First-principles data

Calculations on gaseous AlHMeCl (name: chlorohydrido(methyl)aluminium) with binary-encounter-Bethe (BEB) theory on G0W0 levels//ωB97X-D3(BJ) (remark: not checked against measurements) yield an electron-impact TICS at 12 eV of 0.138 Å², an electron-impact TICS at 15 eV of 1.41 Å², an electron-impact TICS at 20 eV of 4.10 Å², an electron-impact TICS at 30 eV of 7.48 Å², an electron-impact TICS at 50 eV of 9.83 Å² and an electron-impact TICS at 70 eV of 10.1 Å². With binary-encounter-Bethe (BEB) theory on G0W0 levels//ωB97X-D3(BJ), we obtain for gaseous AlH3(NMe3) (name: trihydrido(trimethylamine)aluminium) (remark: not checked against measurements) an electron-impact TICS at 12 eV of 0.848 Å², an electron-impact TICS at 15 eV of 2.51 Å², an electron-impact TICS at 20 eV of 6.13 Å², an electron-impact TICS at 30 eV of 11.2 Å², an electron-impact TICS at 50 eV of 15.0 Å² and an electron-impact TICS at 70 eV of 15.5 Å².